Calculated properties

compound; space group; case; measured; theory; result
ZnGeTeO₆; P312; -; -; HSE06; net spin moment 0.00 Bohr magnetons per atom
Ag₅Yb; F4̄3m; -; -; r²SCAN; "formation energy with respect to competing phases 10 meV atom⁻¹; D(E_F) 0.54 per eV per atom"
AlLa₃O; Pm3̄m; -; -; r2SCAN+rVV10; net spin moment 0.00 Bohr magnetons per atom
Ga₃InTeSe₃; R3m; -; -; r2SCAN+rVV10; net spin moment 0.00 Bohr magnetons per atom
ZnGeAsP; Cc; -; -; a calculation of effective masses (r2SCAN on HSE06's structure, without spin-orbit coupling); "effective hole mass m_h* along the direction of smallest mass 0.28 m_0; largest principal effective mass of holes 0.40 m_0; energy separation between the highest and second-highest valence bands at the VBM k-point 0.12 eV; minimum CB to CB+1 separation ΔE_min around the CBM 0.00 eV; closest approach in energy of the top valence band to the next lower band around the VBM 0.07 eV; larger of the average electron and hole effective masses in r2SCAN 0.35 m_0"
rock-salt NbC; Fm3̄m; -; bulk modulus 311 GPa (NaCl type); r2SCAN, Reuss's bound at 300 K; B_R (300 K, r2SCAN) 301 GPa
Ga₆Rh₄Sr; P6̄m2; -; -; r²SCAN; "bandwidth of hyperbolic dispersion 0.00 eV; metric chroma (C*) 3; lightness L* 82; CIE a* 2; color coordinate b* 3; minimum ħω_p over polarizations 3.29 eV"
HgK₆TeSe₃; P6₃mc; element: K; -; r2SCAN+rVV10, harmonic; RMS displacement of K along one axis at 298 K (r2SCAN) 0.170 Å
ThTe2Br2; C2/m; -; -; r2SCAN+D4 with independent particles and HSE06's gap; spread in the absorption edge across light polarizations 0.92 eV
In₂K₂SiS₄; P2₁2₁2; -; -; r²SCAN; net spin moment 0.00 Bohr magnetons per atom
Sn₂BaS₅; Pccn; -; -; r2SCAN+rVV10; calculated E_P at the smallest direct gap 0.56 eV
AuMgN; F4̄3m; -; -; HSE06 with spin-orbit coupling; "E_g (HSE06+SOC) 0.14 eV; E_inv (HSE06, negative for inverted bands) -3.46 eV; topological gap (HSE06) 0.14 eV"
Ni₂TaScSi₂; Pmn2₁; -; -; r²SCAN; "mass per unit volume 7.99 g/cc; formation energy with respect to competing phases 21 meV atom⁻¹; cohesive energy of the solid 5.90 eV per atom; D(E_F) 0.12 per eV per atom"
Hg6TaTe4F9; R3; -; -; r2SCAN with independent particles and HSE06's gap; "independent-particle electronic dielectric constant 3.95; Abbe number V_d 11.2; spread in the absorption edge across light polarizations 0.06 eV; α at λ = 589 nm 0.00 per μm"
La4PaCoRu; Cc; -; -; r²SCAN; E_form -0.24 eV per atom
Ruddlesden–Popper TiLaNaO₄; -; -; -; HSE06, on the structure from r2SCAN, of the electrons alone, at long wavelengths; "birefringence Δn calculated with HSE06 0.070; refractive index from the HSE06 hybrid functional 1.983"